First-principles data

- Sc2LuAlO6 [P-6m2]: MACE-MPA-0 (machine-learned potential) atomic volume 12.2 Å³/atom